Simulation summary

Formula	Space group	Theory	Result
Cr1 Na3 Sc3 Te8	R-3m	r²SCAN+rVV10	⟨V_Bader⟩(Na) 10.0 Å3; ⟨V_Bader⟩(Sc) 11.6 Å3; ⟨V_Bader⟩(Cr) 12.7 Å3; ⟨V_Bader⟩(Te) 44.8 Å3
ordered Mg0.25Cd0.75O	P-43m	DFT-r2SCAN	⟨V_Bader⟩(Mg) 5.2 Å3; ⟨V_Bader⟩(Cd) 17.4 Å3; ⟨V_Bader⟩(O) 15.8 Å3
Al15 Pt7 Ti8	Imm2	DFT-r2SCAN	⟨V_Bader⟩(Ti) 11.6 Å3; ⟨V_Bader⟩(Pt) 34.0 Å3; ⟨V_Bader⟩(Al) 8.7 Å3
Nb6MoPt	Pm-3	DFT-r2SCAN	⟨V_Bader⟩(Nb) 15.9 Å3; ⟨V_Bader⟩(Mo) 20.6 Å3; ⟨V_Bader⟩(Pt) 23.9 Å3
Mg1 Tb2	I4/mmm	DFT-r2SCAN	⟨V_Bader⟩(Tb) 29.7 Å3; ⟨V_Bader⟩(Mg) 27.7 Å3
ordered BaAu3Ga0.5Al0.5	C2/m	DFT-r2SCAN	⟨V_Bader⟩(Ba) 27.6 Å3; ⟨V_Bader⟩(Au) 28.4 Å3; ⟨V_Bader⟩(Ga) 14.2 Å3; ⟨V_Bader⟩(Al) 6.6 Å3
Cu1 Ga5 Y2	I4mm	DFT-r2SCAN	⟨V_Bader⟩(Y) 15.8 Å3; ⟨V_Bader⟩(Cu) 18.1 Å3; ⟨V_Bader⟩(Ga) 20.6 Å3
C32H24N6O2	P-1	r²SCAN+rVV10	⟨V_Bader⟩(C) 9.8 Å3; ⟨V_Bader⟩(H) 6.1 Å3; ⟨V_Bader⟩(O) 13.9 Å3; ⟨V_Bader⟩(N) 15.8 Å3
Cu1 P3 Pt4 Sr2	P-4m2	DFT-r2SCAN	⟨V_Bader⟩(Sr) 16.6 Å3; ⟨V_Bader⟩(Pt) 21.2 Å3; ⟨V_Bader⟩(Cu) 12.7 Å3; ⟨V_Bader⟩(P) 16.3 Å3
CrFe2GaN	C2/m	DFT-r2SCAN	⟨V_Bader⟩(Cr) 10.6 Å3; ⟨V_Bader⟩(Fe) 11.2 Å3; ⟨V_Bader⟩(Ga) 16.2 Å3; ⟨V_Bader⟩(N) 8.9 Å3
Cu4 La1 Rh2	I4/mmm	DFT-r2SCAN	⟨V_Bader⟩(La) 19.2 Å3; ⟨V_Bader⟩(Rh) 17.4 Å3; ⟨V_Bader⟩(Cu) 13.1 Å3
B1 Co3 Sc1	Pm-3m	DFT-r2SCAN	⟨V_Bader⟩(Sc) 9.9 Å3; ⟨V_Bader⟩(Co) 13.1 Å3; ⟨V_Bader⟩(B) 7.7 Å3
antiperovskite Cr3AsN	-	DFT-r2SCAN	⟨V_Bader⟩(Cr) 10.2 Å3; ⟨V_Bader⟩(As) 19.2 Å3; ⟨V_Bader⟩(N) 9.8 Å3
C4H16N10O6Se	P-1	r²SCAN+rVV10	⟨V_Bader⟩(C) 4.4 Å3; ⟨V_Bader⟩(H) 2.4 Å3; ⟨V_Bader⟩(O) 18.1 Å3; ⟨V_Bader⟩(N) 15.2 Å3; ⟨V_Bader⟩(Se) 8.4 Å3
Ba2Sr2Bi2O	I4/mmm	r²SCAN+rVV10	⟨V_Bader⟩(Ba) 31.1 Å3; ⟨V_Bader⟩(Sr) 19.6 Å3; ⟨V_Bader⟩(Bi) 58.2 Å3; ⟨V_Bader⟩(O) 18.0 Å3
In1 O3 Y1	R-3c	DFT-r2SCAN	⟨V_Bader⟩(Y) 13.6 Å3; ⟨V_Bader⟩(In) 11.0 Å3; ⟨V_Bader⟩(O) 13.8 Å3